DFT results

[r²SCAN on r²SCAN+rVV10 geometries] bare RuAl(110), surface Al atom (bonded to 6 Ru and 4 Al; level with the surface's top heavy atom; one of 8 alike): Q_Bader of Al (ground state) = 1.64 e, QTAIM charge of Al in the presence of the core hole, including the hole's charge = 0.26 e
[DLPNO-CCSD(T)/CBS//B3LYP-D4 plus ωB97M-V/SMD solvation] splitting of the silicon model compound Si(SiH3)2(OH)-SiH3 at the Si-Si bond by HF in water, 2 additional explicit H₂O, etchant at 1 mol L⁻¹, associative reaction path (remark: this method missed its lab check): ΔG(separated reactants → reactant complex) at 25 °C = 24.6 kJ/mol, Gibbs activation energy ΔG‡ of TS1 measured from the separate reactants (2 H transfers with formation of the Si-F bond, 25 °C) = 87.2 kJ/mol, ΔG(INT) vs. separated reactants (adduct, 25 °C) = 81.2 kJ/mol, Gibbs free energy of TS2 (Si–Si cleavage with 2 H transfers) relative to the separated reactants at 25 °C = 121.1 kJ/mol, relative free energy of the product complex (PC) at 25 °C, with the sum of the isolated reactants set to zero = -79.6 kJ/mol
[rev-vdW-DF2] the reaction Cu(P(CH3)3)(acac)* → Cu(P(CH3)3)* + acac* on Al-terminated θ-CuAl2(001), acac: acetylacetonate (remark: this method puts whole depositions too far uphill; a bond is so stretched that an adsorbate may be little more than its pieces; the surface itself rearranges): reaction energy with each species adsorbed separately = -0.69 eV
[CCSD(T)//ωB97X-D3(BJ)] the gas-phase dissociative ionization e⁻ + InFBr → InF + Br⁺ + 2 e⁻ (remark: not checked against measurements): thermochemical onset at 0 K = 12.84 eV
[DFT-HSE06] AlN (wurtzite), Sc content 37.5% of cation sites, 0 GPa, Al30Sc18N48 quasirandom supercell, single configuration: static dielectric constant perpendicular to c at fixed strain = 9.37, static dielectric tensor component ε33 at fixed strain = 13.06
[HISS] one H substituting for O in amorphous In-Sn-Zn oxide (In:Sn:Zn = 3:1:2), EF at the conduction band edge, referenced to half the total energies of O2 and H2 (remark: a learned potential made the glass; not checked against measurements): formation energy standard deviation among defect sites, charge +1 = 0.38 eV
[PBEsol + Landauer transport] Ta-terminated rock-salt TaN(111) barrier layer of 7 atomic planes between fcc Rh(111) leads, layers named in order from the bottom, domain matching 4:3:4 in surface cells, strain within 0.1%, close-packed rows offset in azimuth by 30° then 30° relative to the preceding layer, two leads crystallographically aligned (remark: the same calculation in r2SCAN missed its lab check on sharp joins of pure metals; an idealized interface): resistance–area product (RA) = 1.17 fΩ m², mean electron reflection probability = 72.2 %, conductance per area from the Landauer formula = 0.6147 ×10¹⁵ S/m²
[r²SCAN+rVV10] pseudomorphic Pt on Fe(100), 2 monolayers: Φ = 5.84 eV, nearest-neighbor distance from the first layer to substrate Fe = 2.56 Å, atoms-in-molecules (AIM) charge per atom of the first layer = -0.38 e, top-layer spin magnetic moment per atom (Hirshfeld, absolute value) = 0.12 Bohr magnetons, Ed − EF of the surface layer = -1.81 eV
[ωB97X-D3(BJ)] gaseous HfCl3(OSiH3)⁻, doublet, anion of: trichloro(siloxo)hafnium: largest chlorine–hafnium–oxygen bond angle = 145 degrees
[harmonic transition-state theory on RPBE//rev-vdW-DF2] ligand-elimination step RhF* + H* → Rh* + HF* on Rh(111) (remark: the saddle is only one stage's, and another may be higher; DFT didn't follow the whole path): log10 of the site-normalized forward rate constant in s⁻¹ at unit coverages, 200 °C = 1.7, log10 of the site-normalized forward rate constant in s⁻¹ at unit coverages, 300 °C = 3.7, log10 of the site-normalized forward rate constant in s⁻¹ at unit coverages, 400 °C = 5.0, log10(k_rev/s⁻¹) at 300 °C, per site at unit coverages = 8.5
[PBEsol on rescaled r²SCAN geometries] Ru2Al3 (#139), Cl bound to the Al vacancy, minimum-energy Al position, Cl coordination: 4 Ru + 5 Al (remark: not checked against measurements): interstitial Cl–vacancy binding energy without zero-point correction (positive = attractive) = 4.70 eV, trapping energy of interstitial chlorine at the vacancy (positive if trapping is favourable, including r2SCAN zero-point energy) = 4.72 eV
[CCSD(T)//ωB97X-D3(BJ)] gaseous MgH2, name: magnesium dihydride (remark: not checked against measurements): IP_vert = 9.82 eV, IP_ad (cation is a complex of weakly interacting fragments) = 7.37 eV
[RPBE//rev-vdW-DF2] CH3NH2* → CH3NH* + H* on the Sc/Si-terminated ScSi(010) surface (lattice constants c < a < b): apparent activation energy relative to the gas-phase reactant = 0.53 eV
[DFT-r2SCAN] β-gallium(III) oxide, complex of a substitutional carbon impurity at the oxygen site and a hydrogen interstitial, charge +1, at a 3-fold site of O, C1 symmetry, local vibrational mode: the highest of 4, mainly a stretch of O-H: fractional contribution of the defect's hydrogen atom to the kinetic energy of the mode = 0.92, normalized kinetic energy distribution (KED) weight in the mode for a neighboring O atom 1.04 Å away from the defect's H = 0.07
[PBE0-D3(BJ)//ωB97X-D3(BJ)] gas-phase dissociation TaCl5(py) → TaCl4(py) + Cl, py: pyridine (remark: not checked against measurements): bond strength (BDE, 0 K) = 3.73 eV
[ωB97X-D3(BJ)] gaseous BMe2(NEtMe), name: (ethylmethylamino)dimethylborane: r(B-C) (center to ligand) = 1.594 Å, distance between B and N = 1.408 Å, θ(C–B–C) = 118 degrees, smallest C–B–N bond angle = 120 degrees, largest carbon–boron–nitrogen bond angle = 122 degrees
[RPBE//r²SCAN+rVV10] (10-10)-oriented β-phase Si3N4 with 3 F in place of each of 6.0 N atoms per nm² of its originally bare surface, lateral cell area of 1.32 nm² (remark: a rebuilt layer, which a real surface needn't reach): shift of the vacuum level from the unmodified surface, relative to the potential deep in the slab = 0.83 eV
[scalar-relativistic r²SCAN] Ba + Hg system (two neutral atoms in free space), lowest-energy spin-unrestricted solution found: ⟨S²⟩ at 1.5 Å = 2.01, ⟨S²⟩ at 1.6 Å = 2.01, ⟨S²⟩ at 1.8 Å = 2.01, ⟨S²⟩ at 2 Å = 2.01, ⟨S²⟩ at 2.2 Å = 2.01, ⟨S²⟩ at 2.4 Å = 2.01
[DFT-HSE06] N occupying the oxygen site in amorphous 2:3:1 In-Ga-Zn oxide, site: O, original neighbors: Ga 1.88 Å, Ga 2.02 Å, Zn 2.12 Å, In 2.22 Å (remark: a learned potential made the glass; not checked against measurements, and a related check on crystals missed; one site in one model): energy of reaction of ½N2 with the oxygen vacancy of charge 0 to give a filled site of charge -1 (Fermi level at the bottom of the conduction band, negative if energetically favourable) = -0.56 eV, energy of reaction of ½N2 with the oxygen vacancy of charge +2 to give a filled site of charge -1 (Fermi level at the bottom of the conduction band, negative if energetically favourable) = -0.11 eV
[PBE0-D3(BJ)//ωB97X-D3(BJ)] the gas-phase dissociative electron attachment e⁻ + TaCl4(NC4H8) → TaCl3(NC4H8)⁻ + Cl, ligand: pyrrolidino (remark: not checked against measurements; a ground state's spin is unsure): thermochemical onset at 0 K = 2.93 eV
[LAK + Landauer transport] the Σ43 (335)[1-10] symmetric tilt grain boundary in fcc Au (remark: the same calculation in r2SCAN missed its lab check; a lower structure may exist): resistance–area product (RA) = 0.184 fΩ m², mean electron reflection probability = 13.6 %, conductance per area from the Landauer formula = 0.7423 ×10¹⁵ S/m²
[transition-state theory on r²SCAN+rVV10] Si(100)-(2×1) with Cl-Si-Si-Cl surface dimers (one Cl per dimer atom), SiH4 adsorbed, lateral cell area: 1.18 nm² (remark: not checked against measurements): Arrhenius activation energy of molecular desorption at 250 °C = 0.02 eV, log10 of the desorption prefactor of the molecularly adsorbed species in s⁻¹ at 250 °C = 13.0, log10 of the rate constant for non-dissociative desorption in s⁻¹ at 150 °C = 12.8, log10 of the rate constant for non-dissociative desorption in s⁻¹ at 250 °C = 12.8, log10 of the rate constant for non-dissociative desorption in s⁻¹ at 350 °C = 12.9, log10 of the rate constant for non-dissociative desorption in s⁻¹ at 450 °C = 12.8
[transition-state theory on r²SCAN+rVV10] dried amorphous SiO2 surface exposing strained Si sites (free OH density 1.4 nm⁻²), methylsilane adsorbed, lateral cell area: 1.45 nm² (remark: not checked against measurements; one patch of a glass that a learned potential made; the slab has a lower form): Arrhenius activation energy of molecular desorption at 250 °C = 0.30 eV, log10 of the desorption prefactor of the molecularly adsorbed species in s⁻¹ at 250 °C = 15.1, log10 of the rate constant for non-dissociative desorption in s⁻¹ at 150 °C = 11.5, log10 of the rate constant for non-dissociative desorption in s⁻¹ at 250 °C = 12.2, log10 of the rate constant for non-dissociative desorption in s⁻¹ at 350 °C = 12.7, log10 of the rate constant for non-dissociative desorption in s⁻¹ at 450 °C = 13.0
[scalar-relativistic LDA] an isolated pair of neutral Cr and Zn atoms, lowest electronic state found, relative to the separate atoms (remark: not checked against measurements): interatomic potential at 0.25 Å = 7760.9 eV, interatomic potential at 0.3 Å = 5017.5 eV, interatomic potential at 0.35 Å = 3428.6 eV, interatomic potential at 0.4 Å = 2432.1 eV, interatomic potential at 0.45 Å = 1681.6 eV, interatomic potential at 0.5 Å = 1180.3 eV
[PBEsol on rescaled r²SCAN geometries] niobium arsenide (#109), freestanding nanowire (growth direction [100], diameter 0.81 nm), 10 atoms per unit cell, composition Nb5As5: N(EF) = 0.250 states/(eV atom)
[RPBE//r²SCAN+rVV10] rearranged OH-terminated amorphous Al2O3 after adsorption of 1.8 HCl/nm², reaction HCl(g) → HCl(surface, split or whole), lateral cell area of 1.11 nm² (remark: not checked against measurements; a rebuilt layer, which a real surface needn't reach; one patch of a glass that a learned potential made): average reaction energy from zero to this coverage = -0.80 eV, incremental reaction energy, averaged from 0.9 per nm² up to this coverage = -0.82 eV
[DFT-HSE06] Be-substituted m-phase Hf0.5Zr0.5O2 (P21/c) with a Be cation fraction of 3.12% and a compensating O-vacancy fraction of 1.56%, 0 GPa, Zr16Hf15BeO63 quasirandom supercell, single configuration: mean static k value at fixed strain = 17.8, minimum principal value of the static relative permittivity tensor at fixed strain = 15.1, intermediate principal low-frequency dielectric constant at constant strain, ionic plus electronic = 18.6, largest eigenvalue of the static dielectric tensor at fixed strain = 19.7
[ωB97M-V/C-PCM//B3LYP-D4] the aqueous cleavage of the Si-O bond of Si(OH)3-OSiH3 (a cluster model of SiO2) by water, 2 further explicit waters, in pure water, associative path (remark: this method missed its lab check): largest free energy barrier at 25 °C measured from the reactants or any preceding minimum = 105.2 kJ/mol, log10 of the per-bond transition state theory rate in s⁻¹ at 25 °C in pure H2O = -5.6
[B3LYP-D4/C-PCM] second saddle point along the reaction path for Ga–O bond rupture by H3PO4 in water-solvated GaF2(H2O)-OGa(OH)2(H2O) (cluster model for Ga2O3), 3 further explicit waters, etchant at 1 mol/L, a path on which the metal first binds the new group; at this point: 3 H transfers: r(Ga–O_leaving) = 1.998 Å, magnitude of the imaginary frequency ν‡ = 648 cm-1
[transition-state theory on r²SCAN+rVV10] bare W(110), HfCl4 adsorbed on a full inhibitor layer of butyl(dimethylamino)dimethylsilane (bound by SiMe2(nBu)(NMe2) → SiC8H20N* + ½ H2; 2.0 per nm²), less one molecule per cell,, 1.48 nm² cell, gas at 10 Pa (remark: not checked against measurements; it binds more strongly between the inhibitors; with estimated vibrations): base-10 logarithm of the equilibrium fractional coverage of the intact adsorbate at 250 °C, without reactions = -7.8
[ωB97X-D3(BJ)] gaseous AlH3(NHMe2), name: (dimethylamine)trihydridoaluminium: r(Al-H) (center to ligand) = 1.606 Å, distance between Al and N = 2.041 Å, θ(H–Al–H) = 117 degrees, smallest H–Al–N bond angle = 99 degrees, largest hydrogen–aluminum–nitrogen bond angle = 100 degrees
[r²SCAN-D4//ωB97X-D3(BJ)] gas-phase dissociative electron attachment e⁻ + CoCp(CO)2 → Co(CO)2⁻ + Cp (remark: not checked against measurements; the double hybrid and the other functionals disagree; a ground state's spin is unsure): thermochemical onset at 0 K = 2.74 eV